the (10-1) Ca4SiN4 surface [P21/c, No. 14] (Si termination above N, from the bulk band edges) was studied in r²SCAN, where its electron affinity (EA) equals 2.1 eV.
Within HSE, the (100) surface of NaYTiO4 [Pbcm] (ending in Na over O, from the bulk band edges) is found to have an electron affinity (EA) of 1.6 eV.
Within r²SCAN, the (001) facet of bandylite (CuBO4H4Cl) (Cl termination above 4 H, from the bulk band edges) is found to have an electron affinity (EA) of 5.4 eV.
Within HSE, the (10-10) surface of Ag3Co(CN)6 [P-31m] (ending in half a plane of Ag over 2 N, from the bulk band edges) is found to have an electron affinity (EA) of 2.5 eV.
Within r²SCAN, the (103) Cu3Sr2O4Cl2 surface [I4/mmm, No. 139] (half a layer of Cu termination above O2Cl, from the bulk band edges) is found to have an electron affinity (EA) of 4.1 eV.
the (102) ordered Mg0.75Zn0.25O surface [Pmmm, No. 47] (Mg3ZnO4 termination above Mg3ZnO4, from the bulk band edges) was studied in r²SCAN, where its electron affinity (EA) equals 1.2 eV.
Within r2SCAN+rVV10, the (110) Pb4AgO4Cl surface [P4/n, No. 85] (Pb termination above O, from the bulk band edges) is found to have an electron affinity (EA) of 2.4 eV.
The (010) facet of barium tin fluoride Ba2SnF8 [C2/m, No. 12] (2 F termination above Ba2SnF4, from the bulk band edges) was studied in HSE, where its electron affinity (EA) equals 2.3 eV.
Within r²SCAN, the (001) LaH6P3O6 surface [P-1, No. 2] (O termination above H2P and H, from the bulk band edges) is found to have an electron affinity (EA) of 1.8 eV.
the (100) NaCl-type TbN surface (TbN termination above TbN, from the bulk band edges) was studied in HSE (remark: 4f levels left out), where its electron affinity (EA) equals 2.9 eV.
The (010) surface of AgCoF6 [P-1] (ending in F over F and F, from the bulk band edges) was studied in r2SCAN+U+rVV10, where its electron affinity (EA) equals 8.3 eV.
The (112) surface of Ti2Ni2GaSb [I-42d] (ending in Ti over Ti and 2 Ni, from the bulk band edges) was studied in r²SCAN, where its electron affinity (EA) equals 3.2 eV.
Within r²SCAN, the (010) facet of gold tin phosphide Au3SnP7 [P21/m, No. 11] (half a layer of AuSnP termination above Au, from the bulk band edges) is found to have an electron affinity (EA) of 4.4 eV.
the (11-1) ordered CuGaTe0.5S1.5 surface [C2, No. 5] (CuGaTeS termination above Cu, from the bulk band edges) was studied in r²SCAN, where its electron affinity (EA) equals 4.0 eV.
Within HSE, the (0001) Rb2PbSe2O8 surface [R-3m, No. 166] (Rb termination above 3 O, from the bulk band edges) is found to have an electron affinity (EA) of 0.2 eV.
Within HSE, the (100) surface of CuCo4GaS8 [F-43m] (ending in half a plane of Cu over 2 S, from the bulk band edges) is found to have an electron affinity (EA) of 4.3 eV.
Within r²SCAN, the (101) surface of SrGe2 [Pnma] (ending in SrGe2 over Ge, from the bulk band edges) is found to have an electron affinity (EA) of 3.4 eV.
Within r²SCAN, the (010) columbite-type Nb2MgO6 surface (6 O termination above Mg, from the bulk band edges) is found to have an electron affinity (EA) of 3.7 eV.
Within r²SCAN, the (110) surface of Tb3Cu3Sb4 [I-43d] (ending in half a plane of Sb over TbCu, from the bulk band edges) (remark: 4f levels left out) is found to have an electron affinity (EA) of 4.4 eV.
Within r²SCAN, the (110) surface of Gd3AlO6 [Cmc21] (ending in O over Gd, O and Al, from the bulk band edges) is found to have an electron affinity (EA) of 0.8 eV.
Within r2SCAN+rVV10, the (010) surface of Zn2MnTe3 [Cc] (ending in ZnMnTe2 over ZnMnTe2, from the bulk band edges) is found to have an electron affinity (EA) of 3.6 eV.
the (100) half-Heusler BiPdY surface (Pd termination above YBi, from the bulk band edges) was studied in r²SCAN, where its electron affinity (EA) equals 3.4 eV.
Within HSE, the (100) surface of Ba2ReO5 [Pnma] (ending in BaO2 (out of BaReO2) over O, Re (out of BaReO2) and BaO, from the bulk band edges) is found to have an electron affinity (EA) of 2.0 eV.
Within r²SCAN, the (101) surface of LiBeP [P4/nmm] (ending in Li over Be, from the bulk band edges) is found to have an electron affinity (EA) of 2.0 eV.